Simulation summary

Calculations on MoVTa8 (No. 8) with MACE-MPA-0 (machine-learned potential) yield an atomic volume of 17 Å3/atom.
With HSE06, we obtain for tellurium at the arsenic position (site 1 of 3) in Al3In5P5As3 (No. 156) (1 in 9) (remark: doubtful: it includes the strain energy of another functional's geometry) a substitution energy of 1.2 eV.
Calculations on a neutral selenium antisite on the lithium site (site 1 of 2) in AlTlLi2Se4 (No. 82) (40-atom cell) with r²SCAN yield a mean radial shift ⟨Δr⟩ of the defect's first neighbours (negative if inward) of 0.179 Å and a maximum host-atom displacement of 0.677 Å.
Calculations on InZn2Sc3 (No. 123) with vdW-DF-cx yield an electronic density of states near the Fermi level (within about 0.4 eV) of 0.756 states/eV per atom.
With MS1, we obtain for NbTa4TiGe3 (No. 146) (remark: doubtful: the cell and its end members may not have kept one structure) an energy of mixing ΔE_mix (reference states: TiNb5Ge3 and TiTa5Ge3, both in space group R3) of 2.428 meV per atom.
Calculations on hafnium at the yttrium position (6-fold site) in In3Y5 (No. 15) (1 in 20) with r²SCAN yield a unit-cell parameter a of 13.61 Å, a lattice parameter b of 12.20 Å, a cell parameter along the c axis of 6.021 Å, an average bond length at the dopant site (6 nearest neighbors) of 3.038 Å and an atomic volume change ΔΩ/Ω0 of -1.350 %.
With HSE06, we obtain for Al3InP2Sb2(11-20) surface (No. 156) (8.3 Å film) an electron affinity χ of 3.6 eV.
With HSE06, we obtain for a (11-20)-oriented film of Al2PtCa (about 9 Å thick (on the ordered crystal's own axes), with In for the outermost Al) a computed energy gap of 0.0 eV.
Calculations on a neutral lanthanum vacancy in InPd6La (No. 123) (32-atom cell, from the pure elements) with SCAN+rVV10 (remark: doubtful: it includes the strain energy of another functional's geometry) yield a defect formation energy of 5.8 eV.
With AM05, we obtain for CoFe7 (No. 225) a total magnetic moment per atom of 0.0 μB/atom.
Calculations on lead at the scandium position in ScK3Cl6 (No. 148) (1 in 4) with PBEsol yield a net spin magnetic moment per cell of 1 μ_B and a highest spin magnetic moment among all atomic sites of 0.207 μ_B.
Calculations on Mn3P(110) surface (No. 82) (12.4 Å film) with PBEsol (remark: doubtful) yield an electronic density of states near the Fermi level (within about 0.2 eV) of 1.020 states/eV per atom, a spin polarisation of the electronic states near the Fermi level of 2.99 % and a highest spin magnetic moment among all atomic sites of 1.755 μ_B.
Calculations on ZrSOI2 (No. 2) with rev-vdW-DF2 yield a ΔHf of -1.5 eV atom⁻¹.
Calculations on a neutral oxygen vacancy (site 4 of 5) in Al2Cs2P2O9 (No. 2) (45-atom cell, from the pure elements) with r²SCAN yield a defect formation energy of 4.4 eV.
Calculations on wurtzite-derived Mg2SbN3(100) surface (15.4 Å film) with vdW-DF3-opt2 yield an electron affinity χ of 3.6 eV.
Calculations on the (0001) surface of TaRh3 (R-3m) (11.0 Å film) with r²SCAN yield an electronic density of states near the Fermi level (within about 0.2 eV) of 0.935 states/eV per atom.
With r²SCAN, we obtain for WNbTaHfC4 (No. 8) a crystallographic density Dx of 12.66 g/cm3, a mean nearest-neighbour distance of 2.210 Å, a unit-cell parameter a of 10.50 Å, a lattice parameter b of 3.165 Å, a cell parameter along the c axis of 5.486 Å and a β (conventional cell) of 100.1 degrees.
Calculations on copper at the nickel position (site 2 of 7) in Ni7PtGe5Si3 (No. 6) (1 in 14) with optB88-vdW (remark: doubtful: it includes the strain energy of another functional's geometry) yield a substitution energy of 1.0 eV.
Calculations on a neutral Ba vacancy in BaPdAgSb2 (P4/nmm) (30-atom cell, from the pure elements) with HSE06 (remark: doubtful: it includes the strain energy of another functional's geometry) yield a defect formation energy of 4.3 eV.
With PBEsol, we obtain for Sr3SeTe2(001) surface (No. 71) (6.9 Å film) an electron affinity χ of 2.9 eV.
With rev-vdW-DF2, we obtain for ReHf2S3Se2Te (No. 8) an electronic density of states near the Fermi level (within about 0.4 eV) of 0.251 states/eV per atom.
With r²SCAN, we obtain for Ir2Ta (No. 65) a unit-cell parameter a of 3.932 Å, a lattice parameter b of 12.06 Å, a cell parameter along the c axis of 3.869 Å, a crystallographic density Dx of 20.47 g/cm3, a mean nearest-neighbour distance of 2.726 Å and a minimum atomic pair distance r_min of 2.703 Å.
With LDA, we obtain for the (110) surface of FePt2Au (P4/mmm) (3.9 Å film) (remark: doubtful: it includes the strain energy of another functional's geometry) a surface energy of 2.3 J m-2.
Calculations on RhCo2Ni (I4/mmm) with SevenNet-l3i5 (machine-learned potential) yield an elastic constant C44 of 127.6 GPa and a VRH Poisson's ratio of 0.329.
Calculations on a neutral tellurium interstitial in Zr2NaAsTe2 (No. 166) (24-atom cell) with MS-B86bl yield an electronic density of states near the Fermi level (within about 0.4 eV) of 0.277 states/eV per atom.
With PBEsol, we obtain for Pt2NiAl4 (R-3m) an electronic density of states near the Fermi level (within about 0.2 eV) of 0.401 states/eV per atom, a Voigt–Reuss–Hill shear modulus of 38.57 GPa, an E_Hill of 107.3 GPa, an elastic constant C11 of 251.6 GPa, an elastic constant C12 of 140.5 GPa and an elastic constant C13 of 108.3 GPa.
With r2SCAN+rVV10, we obtain for a 2D sheet of rhombohedral chromium(III) chloride (2 layers) (remark: doubtful) a conduction-band effective mass of 5.13 mₑ.
Calculations on ZnMn2Zr3(110) surface (No. 123) (6.8 Å film) with PBEsol+DMFT yield a largest persistent d-electron local moment in the paramagnet of 1.799 μ_B, an instantaneous d-shell moment (maximum over sites) of 2.579 μ_B and an effective mass enhancement of 2.280.
With r²SCAN, we obtain for a neutral oxygen vacancy (site 1 of 3) in La6NO5 (No. 12) (36-atom cell, from the pure elements) a defect formation energy of 6.9 eV.
Calculations on SnHg2GeAs2P2 (No. 5) with r²SCAN yield an average distance between As and its 4 nearest neighbours of 2.591 Å and an average distance between P and its 4 nearest neighbours of 2.510 Å.
Calculations on indium(III) sulfide (No. 55) with HISS yield a conduction-band effective mass of 0.21 mₑ.
With LDA, we obtain for a neutral Al vacancy (site 3 of 3) in RuCo2Ni3Al6 (I4mm) (24-atom cell) an electronic density of states near the Fermi level (within about 0.4 eV) of 0.519 states/eV per atom, a net spin magnetic moment per cell of 0.002 μ_B and a highest spin magnetic moment among all atomic sites of 0.001 μ_B.